Calculated properties

r2SCAN+rVV10 predicts that the (10-11) surface of CaHgCdF6 (P-6) has a specific surface energy of 0.8 J m⁻².
r2SCAN+rVV10 gives CsSe3S3 (P-1) a calculated density of 3.56 g/cm³ and a cohesive energy of 2.91 eV per atom.
DFT-HSE06 predicts that inverse trirutile Cr2TeO6 has a total magnetic moment per atom of 0.0 μ_B/atom.
DFT-r2SCAN predicts that B2 RhHf has a bulk elastic modulus of 190 GPa.
DFT-r2SCAN gives neutral v_Bi in bismuth oxide (Bi2O3) (Pa-3) a net moment change per monovacancy (ΔM_vac) of 1 μ_B.
DFT-r2SCAN predicts that Tc3V2Ti (P-3m1) has a calculated density of 8.79 g/cm³, a signed distance to the hull of all other phases (positive above) of 4 meV/atom, a cohesive energy of 5.96 eV per atom and a DOS(E_F) of 0.65 per eV per atom.
DFT-HSE06 predicts that ThNH (R-3m) has a calculated E_g^dir of 2.81 eV and a calculated SOC-corrected band gap of 2.57 eV.
DFT-r2SCAN predicts that MoTiTe (I4/mmm) has a calculated density of 7.66 g/cm³, a signed distance to the hull of all other phases (positive above) of 312 meV/atom, a cohesive energy of 4.44 eV per atom and a DOS(E_F) of 0.60 per eV per atom.
HSE06+D3 predicts that BaCsSb (P4/nmm) has a total magnetic moment per atom of 0.0 μ_B/atom.
DFT-r2SCAN gives Sn7Ti8CuF48 (P4/m) a calculated density of 3.20 g/cm³, a signed distance to the hull of all other phases (positive above) of 49 meV/atom and a cohesive energy of 4.79 eV per atom.
r2SCAN+rVV10 predicts that Ba2ThAs2Se (R-3m) has a calculated density of 6.22 g/cm³ and a cohesive energy of 5.10 eV per atom.
DFT-r2SCAN gives WNbTi2C4 (I-4m2) a calculated density of 8.38 g/cm³, a signed distance to the hull of all other phases (positive above) of 49 meV/atom, a cohesive energy of 7.46 eV per atom and a DOS(E_F) of 0.29 per eV per atom.